Computed values

Compound, Symmetry, Case, Functional, Remark, Result
Mn₄FeCo₃Al₄, I4mm, -, N12, -, formation energy -0.4 eV per atom
TiIrP, P-62m, "(10-10) surface, 5.4 Å film", r2SCAN, -, work function 4.3 eV
CaAg2Ga, R-3m, "(10-10) surface, 5.2 Å film", HISS, -, work function 3.2 eV
NbW₅Mo₂, I4/mmm, -, r2SCAN, -, density of states within about 0.4 eV of the Fermi level 0.419 states/eV per atom
KNaTeBr₆, P312, "neutral Brᵢ, 27-site supercell", r2SCAN, -, net spin moment of the cell 1 μB; largest spin moment on one atom 0.491 μB
Zn₂In₂S₅, R3m, "Ag(Zn) (site 1 of 2), site fraction 1/8", LDA, doubtful: it includes the strain energy of another functional's geometry, substitution energy 1.5 eV
Ba2BiTaO6, R-3, "Mo substituting for Bi, 1 in 4", HSE06, doubtful: it includes the strain energy of another functional's geometry, substitution energy -1.6 eV
ScIn4GaN6, Cm, "S substituting for N (site 5 of 6), 1 in 18", HSE06, -, computed widest gap near the Fermi level 1.430 eV; computed gap between filled and empty levels 0.000 eV